Calculated properties

According to r2SCAN, a nitrogen-on-boron antisite next to boron-site carbon in h-boron nitride in P6_3/mmc, no. 194 (at the experimental lattice parameters, charge state -1) (remark: such values missed their lab check, which had only other elements) has a B 1s XPS binding energy shift from the pristine host (initial-state approximation, one atom 3.7 Å away from the defect center) of -1.33 eV and a B 1s XPS binding energy shift from the pristine host (initial-state approximation, one atom 3.9 Å away from the defect center) of -0.56 eV.